Computed values

* Ga (010)/NaF (001) stack: r2SCAN+rVV10 with HSE06 band edges electron barrier 3.73 eV
* AuPdRhLa2 (No. 11): r²SCAN field gradient Vzz (Au) 23.9 ×10²¹ V/m², field gradient's asymmetry (Au) 0.14, quadrupole coupling size (Au) 317 MHz, highest NQR line (Au) 159 MHz
* AuFeZr4 (No. 124): r²SCAN field gradient Vzz (Au) 2.51 ×10²¹ V/m², field gradient's asymmetry (Au) 0.00, quadrupole coupling size (Au) 33.2 MHz, highest NQR line (Au) 16.6 MHz
* In2Au2Y3 (No. 65): r²SCAN field gradient Vzz (Au) 37.6 ×10²¹ V/m², field gradient's asymmetry (Au) 0.26, quadrupole coupling size (Au) 498 MHz, highest NQR line (Au) 252 MHz
* NpRb4O6 (No. 167): r²SCAN calculated least direct gap 0.45 eV
* BaGe4O9 (P321), Sb on Ge's site, site 1a at 0 0 0, in the growth that favours it most: r2SCAN with HSE06 band edges formation energy with Fermi level in mid gap -0.53 eV
* Nb2CuO6 (No. 60), Cu 2p core-level photoemission, reference: copper, in space group 225: r²SCAN (remark: Divalent Cu's line probably comes out about 2 eV too low, so even the shift's sign may be wrong) binding energy from the valence band top 930.64 eV, binding energy shift -2.06 eV, screening part of the shift -1.26 eV
* CuBiO2 (No. 11): r2SCAN+rVV10 rms displacement at 298 K (O, a) 0.091 Å, rms displacement at 298 K (O, b) 0.105 Å, rms displacement at 298 K (O, c) 0.102 Å
* PtPdSr5 (No. 11): r²SCAN field gradient Vzz (Pt) -7.14 ×10²¹ V/m², field gradient's asymmetry (Pt) 0.72
* NbNiTe5 (Cmcm): HSE06+SOC undoped Seebeck coefficient with scattering by density of states (300 K) 0 μV/K, undoped Seebeck coefficient with scattering by density of states (600 K) 5 μV/K, undoped Seebeck coefficient with scattering by density of states (900 K) 4 μV/K
* weissbergite (TlSbS2) (P-1), on the r2SCAN+rVV10 structure: G0W0 and the Wannier-Mott model, for the lowest exciton, which may be dark or indirect (remark: with the binding by the Wannier–Mott model) calculated optical gap 2.10 eV [observed: band gap = 1.56 eV (300 K, indirect, reflectivity)]
* Fe2Sc2O7 (Fd-3m): r²SCAN Curie Weiss temperature -183 K
* Ca7Sr5 (No. 25): r²SCAN states at the Fermi level 0.39 per eV per atom
* GaIr6Fe (No. 123): r2SCAN+SOC orbital moments (spins along c, Fe) 0.092 μB, orbital moments (spins along a, Fe) 0.083 μB
* CuAuZn4 (C2/m): r²SCAN field gradient Vzz (Au) 16.5 ×10²¹ V/m², field gradient's asymmetry (Au) 0.28
* FeAs2 (No. 58): HSE06+SOC undoped carriers of each sign (600 K) 4.8e+14 per cm³
* VS2 (P63mc): r²SCAN Curie temperature 392 K, spin wave stiffness 715 meV Å², exchange stiffness 5.4 pJ/m
* Cu2MnPaO6 (P1): r²SCAN Neel temperature 98 K, mean field temperature 171 K, Curie Weiss temperature -38 K, magnon bandwidth 122 meV, fastest magnon speed 5.1 km/s, slowest magnon speed 1.8 km/s
* In4Sn3O12 (P1), interstitial O: r2SCAN with HSE06 band edges transition level above valence band (+3/+2) 0.66 eV
* GaGeSb (P-3m1), holes: r2SCAN+SOC (remark: The undoped crystal's own electrons and holes change the coefficient by 10 μV/K or more up to 10²⁰ per cm³ at 300 K, up to 10²⁰ at 600 K and up to 10²⁰ at 900 K, and the second set's often at heavier doping and lower temperature too. Those values hang on the overlap, and on giving electrons and holes the same relaxation time. r2SCAN can close a real gap) Seebeck coefficient at 300 K (doping 1e+18 per cm³) 1 μV/K, Seebeck coefficient at 300 K (doping 1e+19 per cm³) 3 μV/K
* Ba3P4O13 (No. 2), T = 300 K: r²SCAN lattice thermal conductivity 0.81 W/(m K), isotopically pure lattice thermal conductivity 0.81 W/(m K), lattice thermal diffusivity 0.44 mm²/s, heat capacity weighted anharmonic linewidth percent of frequency 3.8
* AuPdTiHf (No. 99): r²SCAN field gradient Vzz (Au) -21.0 ×10²¹ V/m², field gradient's asymmetry (Au) 0.00, quadrupole coupling size (Au) 278 MHz, highest NQR line (Au) 139 MHz
* PtCoSc2 (No. 123): r²SCAN field gradient Vzz (Pt) 16.1 ×10²¹ V/m², field gradient's asymmetry (Pt) 0.00
* RhPdPtSn (Pmmm): r²SCAN field gradient Vzz (Pt) -13.9 ×10²¹ V/m², field gradient's asymmetry (Pt) 0.13
* Ca6GaN5 (P63/mcm), Ga on N's site, site 6g at 0.7 0 0.25: r2SCAN with HSE06 band edges (remark: further charges may be stable) transition level above valence band (+4/+3) 0.38 eV, transition level below conduction band (+4/+3) 1.25 eV
* PdIrV2 (No. 59): r²SCAN quadrupole coupling size (Ir) 61.6 MHz, highest NQR line (Ir) 33.0 MHz
* P-4m2 AlInAs2(001) [zincblende (100)] on C2/c CaGa4O7(100): r2SCAN+rVV10 with HSE06 band edges (remark: this method missed its lab check) conduction offset (film less substrate) -0.67 eV
* C9H7NO4Zn (C2/c), F on O's site, site 8f at 0.06 0.1 0.57: r2SCAN+rVV10 with HSE06 band edges transition level below conduction band (0/-1) 0.25 eV
* GaP channel with an amorphous BaO dielectric: r²SCAN (remark: a learned potential made the glass; this method failed its lab check) insulator density 5.281 g/cm³, insulator's optical permittivity 3.736
* Ce2RuRh3P4 (P-4m2): r²SCAN mean Bader charge (Ce) 1.58 e, mean Bader charge (Ru) -0.18 e, mean Bader charge (Rh) -0.43 e, mean Bader charge (P) -0.42 e
* IrFeSi (No. 62): r²SCAN field gradient Vzz (Ir) 8.65 ×10²¹ V/m², field gradient's asymmetry (Ir) 0.17, quadrupole coupling size (Ir) 171 MHz, highest NQR line (Ir) 85.8 MHz
* VZn2N3 (No. 36), Mo on the vanadium site (Mo_V): DD-RSH-CAM (remark: further charges may be stable) transition level below conduction band (+1/0) 0.41 eV